First-principles data

formula; space group; case; functional; remark; result
InGaZnO4 in a low-density amorphous state at 4.75 g/cm³; -; "O atom (bonded to 2 In and 1 Zn; 3.89 Å from the defect) at an O vacancy holding one H (charge +1; as H on metal; the missing O was bonded to 2 In and 1 Ga; nearest metals Ga at 1.7 Å, In at 2.1 Å, Zn at 3.3 Å, In at 3.4 Å and In at 3.6 Å)"; LAK on r²SCAN geometries; "such values missed their lab check; a learned potential made the glass; includes a lasting rearrangement of the glass"; ¹⁷O quadrupolar coupling constant C_Q 5.09 MHz
gas-phase reaction cyclo[C(CH3)(SiI3)CHCHCHCH] → cyclo[C(CH2)CHCHCHCH] + SiHI3; -; -; PBE0-D3(BJ); -; "transition-state imaginary frequency, given as a positive number 411 cm-1; breaking C-H bond distance at the TS 1.707 Å; breaking Si-C bond distance at the TS 2.458 Å; transition-state Si–H distance for the bond being formed 1.529 Å"
one Mo atom on free-standing monolayer 1T-PtSe2 with two Se vacancies, one in each face and as close as they can be; -; -; r²SCAN+rVV10; "this method missed its lab check; a lower state that displaces an atom of the sheet isn't counted"; "binding energy at the most stable site, relative to the free atom (positive = bound) 4.52 eV; energy at the most stable site relative to bulk Mo 1.47 eV; energy relative to an adatom on the pristine sheet at its deepest site -2.91 eV"
freestanding ZrO2 membrane with (001) faces and 2 cation layers, derived from the tetragonal P42/nmc polymorph; -; indexed on a 3.6 × 3.6 × 5.2 Å cell, with 2 × (O replaced by 2 F) on each face per 26 Å² cell; HSE06 on r²SCAN+rVV10 geometries; "not checked against measurements; the film left that phase as it relaxed, and what it became depends on the search"; "surface excess energy per unit area, averaged over the top and bottom surfaces and referenced to the crystal and free HF and H2O at 0 K -1.326 J m⁻²; ΔE vs. bulk m-phase (P21/c) and free HF and H2O at 0 K -973.7 meV per cation; E_sub per substitution of 2 F for one O on the pristine slab, using HF and producing H2O (negative when energetically favoured) -2.008 eV; magnitude of the vacuum-level step across the film 0.00 eV"
Pt(111) (clean surface); -; reaction Mo(PhEt)2 → Mo(PhEt)* + PhEt* (Mo(PhEt)2 = bis(ethylbenzene)molybdenum), 1.07 nm² cell, gas at 10 Pa; transition-state theory on optB88-vdW//r²SCAN+rVV10; "r2SCAN+rVV10 missed its lab check on sticking probabilities; a structure isn't fully relaxed; from a constrained structure, not a true saddle; its electronic state is in doubt; with estimated vibrations"; log10 of the reactive sticking probability at 250 °C 0.0
a-SiO2 with 4.1 surface OH sites per nm²; -; band of the O-H stretch of hydrogen-bonded OH bonded to Hf and Si (one mode per cell) at the reacting site before the step O-H* + O-HfCl3* → (O)2HfCl2* + HCl (earlier: HfCl4 binds at O-H and loses Cl as HCl), 1.5 nm² cell; r²SCAN+rVV10; "not checked against measurements; one small patch, and a learned potential made the glass"; out-of-plane IR intensity per cell 96 km/mol
sapphire (Al2O3); -; point defect H_O, charge -1, H relaxed off the site, like an interstitial beside a vacancy; r2SCAN; -; H off-centering distance d_off 1.77 Å
diamond cubic Si; No. 227; (Te_Si + O_i) complex, charge +2, atom: Te with 4 Si at 2.57 to 2.63 Å and 1 O at 3.04 Å, part of the defect; r²SCAN ΔSCF; "such values missed their lab check, which had only other elements; one k-point can split like atoms by about 0.3 eV"; "Te 3d core-level shift with respect to Te_Si in the +2 charge state -0.16 eV; initial-state component of the Te 3d XPS chemical shift, referenced to tellurium substituting for silicon in the +2 charge state -0.19 eV; final-state component of the Te 3d CLS (vs. Te_Si with q = +2) 0.03 eV"
the reaction Al(CH2CHCH2)Cl2* → Al(CH2CHCH2)Cl* + Cl* on Al/Co-terminated CoAl(110); -; -; harmonic transition-state theory on r²SCAN+rVV10//rev-vdW-DF2; "the same calculation in rev-vdW-DF2 missed its lab check on barriers; the slab's lower magnetic state isn't used"; "log10 k_fwd (s⁻¹) at 200 °C 12.3; log10 k_fwd (s⁻¹) at 300 °C 12.3; log10 k_fwd (s⁻¹) at 400 °C 12.4; log10 kb (s⁻¹ per site, unit coverages) at 300 °C 9.3; base-10 logarithm of the reactive sticking coefficient at 300 °C 0.0"
the gas-phase oxidative addition Ru(CO)4 + H2 → RuH2(CO)4; -; -; ωB97X-D3(BJ); -; "Hirshfeld partial charge on the Ru atom of the first reactant 0.13 e; bond length r(H–H) for the reacting bond of reactant 2 0.76 Å; Mayer bond order of the reacting H–H bond in the second reactant 1.00"
Ru; P63/mmc; in tension along [10-10], other stresses relaxed; RPBE; -; "true stress at 1% elongation 4.43 GPa; true stress at 2.5% elongation 10.6 GPa; true stress at 5% elongation 19.4 GPa; true stress at 7.5% elongation 26.3 GPa; true stress at 10% elongation 31.4 GPa; true stress at 12.5% elongation 34.7 GPa"
Ir; No. 225; free-standing (111) nanofilm (thickness 3.11 nm), 14 atomic layers, with 7.8 O atoms/nm² adsorbed in an ordered layer on the top face; r2SCAN; -; "adsorption height of O relative to the highest film atom 1.23 Å; shortest O–Ir adsorbate–substrate distance 2.02 Å"
rhombohedral Sb2Te3; No. 166; point defect N_i; HSE06; "an unsure finite-size correction; a lower state may be missing; spin-orbit coupling matters here, and is left out; a charge may not be stable; this method missed its lab check"; "(-3/-1) charge transition level above the VBM 0.27 eV; (-3/-1) charge transition level below the CBM 0.16 eV"
rock salt MgO; -; point defect P_O, charge +2, spin 1/2, about C2 symmetry, nucleus: O with 1 P at 1.74 Å and 4 Mg at 2.07 to 2.26 Å, 1.74 Å from the atom with the most spin; PBEsol on HSE06 geometries; this charge is never the stable one; "isotropic part of the ¹⁷O hyperfine tensor -0.49 MHz; uniaxial hyperfine constant b of the oxygen-17 nucleus (A∥ = a + 2b) -7.02 MHz; ¹⁷O quadrupolar coupling constant CQ -8.23 MHz; N↑ − N↓ in the atom's Voronoi cell 0.040 electrons"
isolated neutral He–B atom pair; -; lowest electronic state found, head-on collision, by centre-of-mass energy; scalar-relativistic ωB97M-V; not checked against measurements; turning-point distance for a collision energy of 1000 eV 0.0920 Å
gaseous SnEt3Cl; -; name: chlorotriethyltin; binary-encounter-Bethe (BEB) theory on Hartree-Fock orbitals with an ωB97M-V threshold; not checked against measurements; "σ_ion (total, electron impact, 70 eV) 23.7 Å²; σ_ion (total, electron impact, 100 eV) 22.8 Å²; σ_ion (total, electron impact, 200 eV) 17.7 Å²; σ_ion (total, electron impact, 500 eV) 10.2 Å²; σ_ion (total, electron impact, 1000 eV) 6.11 Å²"
isolated neutral K–Cu atom pair; -; lowest electronic state found, relative to the separate atoms; scalar-relativistic LDA; not checked against measurements; "interaction energy ΔE_int at 0.2 Å 10298.9 eV; interaction energy ΔE_int at 0.25 Å 6343.2 eV; interaction energy ΔE_int at 0.3 Å 4071.7 eV; interaction energy ΔE_int at 0.35 Å 2738.7 eV; interaction energy ΔE_int at 0.4 Å 1929.3 eV; interaction energy ΔE_int at 0.45 Å 1409.9 eV"
Ni12Lu2P7; No. 174; r2SCAN structure; HSE06; -; average Fermi velocity 3.43 ×10⁵ m/s
amorphous In-Ga-Zn oxide (In:Ga:Zn = 10:1:1); -; In atom (bonded to 6 O at 2.08 to 2.39 Å), defect-free, quenched sample 4; HSE06 on r²SCAN geometries; "such values missed their lab check, which had only other elements; a learned potential made the glass"; ¹¹⁵In C_Q 292 MHz
O2-for-N substitution in a suspended h-BN monolayer; -; -; rev-vdW-DF2; not checked against measurements; formation energy when neutral (from O2 gas and N2 gas) -1.37 eV
adsorbed CH3C(N)CO on Cu(111); -; -; rev-vdW-DF2; -; "sum of net atomic Bader charges over the adsorbate -0.75 e; adsorption-induced work function change at a coverage of one adsorbate per 0.9 nm² -0.21 eV; top harmonic vibrational frequency of the adsorbed species 3043 cm-1"
the reaction Mo(PhEt)2* → Mo(cyclo[C(CHCH3)CHCHCHCHCH])(PhEt)* + H* on Mo(110) precovered with 9.1 H per nm²; -; 1.75 nm² cell, PhEt: ethylbenzene; RPBE//rev-vdW-DF2; -; ETS(covered) − ETS(clean), both relative to the gas phase 0.30 eV
a-In–Ga–Zn–O with cation ratio In:Ga:Zn = 1:3:2; -; Ga atom (bonded to 4 O at 1.82 to 1.86 Å) (the higher in coupling of 2 such), defect-free, quenched sample 4; r²SCAN with semicore states; "such values missed their lab check; a learned potential made the glass"; ⁷¹Ga NMR quadrupolar coupling parameter C_Q 14.6 MHz
conversion of Al(N(CH3)2)3* and RhCl(CO)2* into Al(N(CH3)2)3Cl* and Rh(CO)2* on aluminum/rhodium-terminated RhAl(110); -; -; harmonic transition-state theory on r²SCAN+rVV10//rev-vdW-DF2; the same calculation in rev-vdW-DF2 missed its lab check on barriers; "base-10 logarithm of the per-site forward rate constant in s⁻¹ at 200 °C and unit coverages 1.2; base-10 logarithm of the per-site forward rate constant in s⁻¹ at 300 °C and unit coverages 3.3; base-10 logarithm of the per-site forward rate constant in s⁻¹ at 400 °C and unit coverages 4.7; log10 kb (s⁻¹ per site, unit coverages) at 300 °C -0.7"
VSi2; No. 180; vanadium self-interstitial; RPBE + transition-state theory with r²SCAN vibrations; the same calculation in r2SCAN missed its lab check on diffusion in compounds; log10(D_defect,c / cm² s⁻¹) at 300 °C -11.8
interstitial O in amorphous In-Ga-Zn oxide (In:Ga:Zn = 1:3:6); -; at a site where it rests at charge 0 as a peroxide ion, with O bonded to Zn at 1.96 Å, Zn at 1.98 Å, and O bonded to Zn at 2.01 Å, Zn at 2.07 Å, Fermi level at the conduction band minimum, against ½O2; HSE06; "a learned potential made the glass; not checked against measurements, and a related check on crystals missed; a single hole may be bound too weakly; one site in one model"; energy required to form the defect in charge state -1 0.01 eV
a-In–Ga–Zn–O with cation ratio In:Ga:Zn = 1:2:1; -; "Zn atom (with a share of the trapped electrons; neighbours O at 2.00, 2.02 and 2.14 Å; nearest metal Ga at 2.45 Å; 2.73 Å from the defect) at interstitial H (charge -1; as a hydroxyl; nearest metals Ga at 2.5 Å, Ga at 2.6 Å, Ga at 2.6 Å, Ga at 2.6 Å and In at 2.6 Å)"; r²SCAN ΔSCF; "not checked against measurements; a learned potential made the glass; metals trap two of the electrons, and in HSE06 such forms are almost never as stable as charge +1; without the cell's charged background, about 0.2 eV higher per unit of positive charge"; core-electron binding energy shift ΔCEBE of Zn 2p from the Zn mean in the defect-free film -0.30 eV
amorphous indium zinc oxide with an atomic In:Zn ratio of 1:1; -; O atom (bonded to 2 In and 2 Zn at 1.92 to 2.13 Å), defect-free, quenched sample 2; r²SCAN with semicore states; "such values missed their lab check; a learned potential made the glass"; ¹⁷O quadrupolar coupling constant C_Q 1.48 MHz
gaseous IrOCl4; -; name: tetrachlorooxoiridium; r²SCAN-D4//ωB97X-D3(BJ); "not checked against measurements; lacks the spin-orbit correction"; first vertical ionization energy 9.98 eV
gaseous bis(1-dimethylamino-2-methyl-2-propoxo)germanium (Ge(dmamp)2); -; N atom (bonded to 3 C and Ge), isolated molecule; RPBE ΔSCF on r²SCAN+rVV10 geometries; -; "N 1s core ionization energy (vacuum-level reference, calibrated using one measured peak) 404.91 eV; N 1s BE shift from N with 3 bonded H neighbors in NH3 vapor -0.61 eV"
Si(100)-(2×1), with one H on each dimer atom versus amorphous SiO2 with 4.1 OH per nm²; -; initial uptake of HfCl4 with no inhibitor, precursor at 10 Pa; transition-state theory on r²SCAN+rVV10 (no better than guessing on published processes); "this method missed its lab check on sticking probabilities; first steps on ideal surfaces, not a film's selectivity; one patch of a glass that a learned potential made; the limits are for a further step that takes 1 s or no time; the slab has a lower form; this approach missed its lab check on selectivity"; "lower-bound log10 uptake selectivity (rate on H-terminated Si over rate on SiO2) at 150 °C -20.1; lower-bound log10 uptake selectivity (rate on H-terminated Si over rate on SiO2) at 250 °C -17.1; lower-bound log10 uptake selectivity (rate on H-terminated Si over rate on SiO2) at 350 °C -15.0; upper limit of the log10 uptake rate ratio, H-terminated Si vs. SiO2, at 150 °C -13.7; upper limit of the log10 uptake rate ratio, H-terminated Si vs. SiO2, at 250 °C -11.9; upper limit of the log10 uptake rate ratio, H-terminated Si vs. SiO2, at 350 °C -10.7"
amorphous Si2N2O (1.7 NH2/nm², 3.4 OH/nm², 3.4 NH/nm²); -; (tert-butyl)phosphine adsorbed, 1.18 nm² cell; r²SCAN+rVV10; "one patch of a glass that a learned potential made; the slab has a lower form"; "shortest distance from the molecule's P to the surface's H 2.73 Å; net Bader charge on the adsorbed molecule 0.03 e"